Computed values

At the harmonic transition-state theory on rev-vdW-DF2 level, the reaction CH2C(C)CH* → CH2CC* + CH* on Al-terminated RuAl(100) (remark: this method missed its lab check on barriers) shows a log10 of the forward rate constant in s⁻¹ (200 °C) of 1.2, a log10 of the forward rate constant in s⁻¹ (300 °C) of 3.5, a log10 of the forward rate constant in s⁻¹ (400 °C) of 5.1 and a log10 of the backward rate constant in s⁻¹ (300 °C, per site at unit coverages) of 3.8. At the LC-ωPBE-D3(BJ)/SMD//B3LYP-D4 level, the transformation of NH2OH plus GeH2(SiH3)2 into GeH2(ONH2)(SiH3) plus SiH4 under aqueous conditions (undissociated solutes at 1 mol L⁻¹ in pure water, no explicit solvent molecules) (remark: checked against only a few measurements) shows a Gibbs energy of reaction at 25 °C of 14.2 kJ/mol. According to HSE06 hybrid DFT, sulfur on the oxygen site in InGaZnO4 (No. 10) (cation-ordered structure, O site coordinated by 3 In + 1 Zn (mean distance 2.12 Å), total magnetic moment 0 μB for q = +4 and 1 μB for q = +3) (remark: it has rearranged away from the named sites; one charge is never the lowest (negative U); an unsure charge correction) has a mass-weighted displacement ΔQ between the charge states (+4/+3) of 5.99 amu^½ Å and a largest displacement of an atom between the charge states (+4/+3) of 0.50 Å. According to LDA on r²SCAN+rVV10 geometries, a free-standing (11-20) film of 6 cation layers cut from α (corundum, R-3c) Al2O3 (indexed on a 4.8 × 4.8 × 13.0 Å cell, with 2 × (O replaced by 2 F) on each face per 36 Å² cell) (remark: not checked against measurements) has a surface energy (mean of both faces, relative to the crystal and free HF and H2O at 0 K) of 0.0 J/m2, an energy relative to the bulk α (corundum, R-3c) phase and free HF and H2O at 0 K of -0.6 meV per cation, an energy change from the bare film (per O replaced by 2 F, taking up HF and giving off H2O, negative if favorable) of -2.670 eV and a magnitude of the difference between its faces' vacuum levels of 0.00 eV. According to a collision-limit estimate on ωB97M(2)//PBE0-D3(BJ), the gas-phase reaction Cu(acac)(C2Me2) → Cu(acac) + butyne (C2Me2: 2-butyne, acac: acetylacetonato, butyne: 2-butyne) (remark: not checked against measurements) has a log10 of an upper bound on the high-pressure rate constant in s⁻¹ (200 °C) of -0.4, a log10 of an upper bound on the high-pressure rate constant in s⁻¹ (300 °C) of 3.0 and a log10 of an upper bound on the high-pressure rate constant in s⁻¹ (400 °C) of 5.3. According to ωB97X-D3(BJ), gaseous GeCl2(PH3)⁺ (doublet, cation of: dichloro(phosphine)germanium) has a Ge-Cl distance (center to ligand) of 2.106 Å, a Ge-P distance of 2.404 Å, a Cl-Ge-Cl angle of 113 degrees and a Cl-Ge-P angle of 101 degrees. At the RPBE level, the Σ21 (111) twist grain boundary in fcc Ir (remark: the same calculation in r2SCAN missed its lab check) shows a grain boundary energy of 0.820 J/m². According to HSE06 hybrid DFT, a substitutional iron dopant in diamond cubic Si (N↑ − N↓ equivalent to 3 μB at q = +1 and 4 μB at q = 0) (remark: the spin is unsure; the carrier changes its orbital on the way; from an extrapolated curve; such barriers missed their lab check, and real ones can be far lower) has a classical capture barrier from the configuration-coordinate curves (hole capture at charge 0) of 0.01 eV. At the transition-state theory on ωB97M-V//r²SCAN+rVV10 level, the reaction N-H* + GeCl4 → N-GeCl3* + HCl on a-Si2N2O with NH2, OH and NH surface densities of 1.7, 3.4 and 3.4 nm⁻² (10 Pa gas pressure, 1.18 nm² cell) (remark: not checked against measurements; its edge-sharing tetrahedra may be unusually reactive; one patch of a glass that a learned potential made; the slab has a lower form) shows a Arrhenius activation energy of desorption of the gaseous product (250 °C) of 0.30 eV and a log10 of the rate constant of desorption of the gaseous product in s⁻¹ (250 °C) of 12.3. According to r²SCAN+rVV10, polar o-Hf0.5Zr0.5O2 with 9.38% of the cations replaced by Si (zero stress, one Zr15Hf14Si3O64 special quasirandom structure (SQS)) has a mean Born effective charge of Si of 4.22 e, a mean Born effective charge of Hf of 5.23 e, a mean Born effective charge of Zr of 5.31 e and a mean Born effective charge of O of -2.59 e. According to ωB97M-V/SMD//B3LYP-D4 with no outer waters and a literature proton hydration energy, the aqueous deprotonation step [WO2(C2H4NO2)(OH)2]⁻ → [WO3(C2H4NO2)(OH)]²⁻ + H⁺ (ligand, in any protonation state: glycinate) (remark: this method missed its lab check; the method's mean absolute error on like measurements is 4.1 log units) has a pKa at 25 °C of 12.2 and a standard Gibbs energy of reaction at 25 °C of 69.6 kJ/mol. According to PBE0-D3(BJ)/SMD//B3LYP-D4 with 12 explicit outer waters, the aqueous-phase H⁺ dissociation step from C4H3O4⁻ to C4H2O4²⁻ (ligand, in any protonation state: maleate) (remark: the method's mean absolute error on like measurements is 1.6 log units) has a pKa at 25 °C of 4.1. At the RPBE//rev-vdW-DF2 level, the reaction Ru(acac)3* + H* → Ru(acac)2* + Hacac* on Ru(0001) (Hacac: acetylacetone (enol), acac: acetylacetonate) (remark: this method puts whole depositions too far uphill; an adsorbed state has a lower form, perhaps behind a barrier) shows a reaction energy (each species adsorbed separately) of -0.20 eV. According to PBEsol ΔSCF on HSE06 geometries, an O atom (bonded to 1 H at 0.96 Å and 1 Si at 1.61 Å with an angle of 121°; 5.3 Å into the amorphous SiO2 from the interface) in a stack of SiO2 on Si(001) under 1.5% biaxial tension (remark: atoms' shifts narrowly missed their lab check; one small model of the interface) has a core-level O 1s binding-energy shift (relative to the mean line inside the amorphous SiO2) of -0.34 eV, an initial-state part of the O 1s shift (relative to the mean line inside the amorphous SiO2) of -0.66 eV and a final-state (screening) part of the O 1s shift (relative to the mean line inside the amorphous SiO2) of 0.32 eV. At the r²SCAN + Boltzmann transport with a constant mean free path level, Y2Al (No. 62) (relaxed using the r2SCAN functional, b the shortest axis and c the longest) (remark: this method missed its lab check; the bands' parts of the mean Hall coefficient nearly cancel, so unequal scattering could change even its sign) shows an apparent carrier density from the size of the mean Hall coefficient at 295 K of 3.22 ×10²² cm⁻³ and a Hall mobility at 295 K per nm of mean free path of 0.775 cm²/(V s). At the HSE06 on r²SCAN geometries level, an O atom (bonded to 1 In, 1 Ga and 1 Zn; to 1 In, 1 Ga and 2 Zn without the defect; 3.05 Å from the defect) at an O vacancy (charge +2; the missing O was bonded to 1 In, 2 Ga and 1 Zn; nearest metals Ga at 2.1 Å, Ga at 2.2 Å, In at 2.7 Å, Ga at 3.0 Å and Zn at 3.1 Å) in a-InGaZnO (In:Ga:Zn = 2:1:1) (remark: such values missed their lab check; a learned potential made the glass; includes a lasting rearrangement of the glass) shows a quadrupole coupling C_Q of ¹⁷O of 2.28 MHz.